Simulation summary

PBE run on Ni2Cu3 (Immm, orthorhombic), (001) surface, 19.0 Å thin film finished: calculated E_g = 0.0 eV
PBEsol run on ThHg2 (P6_3/mmc, hexagonal), (11-20) surface, 4.8 Å thin film finished: calculated E_g = 0.0 eV
PBE run on magnesium oxide, (001) surface, 4.2 Å thin film finished: calculated E_g = 3.3 eV; vs observed: bulk MgO (rock-salt, Fm-3m): band gap 7.8 eV (approximate)
LDA (VWN) run on alpha-germanium monosulfide finished: calculated E_g = 1.1 eV; vs observed: band gap 1.6 eV
r2SCAN run on VW2Si3Ge3 (Cm, monoclinic) finished: calculated E_g = 0.0 eV
mBJ run on Mg2SnGeO6 (Cm) finished: calculated E_g = 1.7 eV
HSE06+D3(BJ) run on BaAgAs (P6_3/mmc, hexagonal), (11-20) surface, 4.6 Å thin film finished: calculated E_g = 1.3 eV
WC run on hcp Cu (P63/mmc), (10-10) surface, 8.7 Å film finished: calculated E_g = 0.0 eV; vs observed: bulk Cu (Fm-3m): band gap 0 eV (a metal, no gap)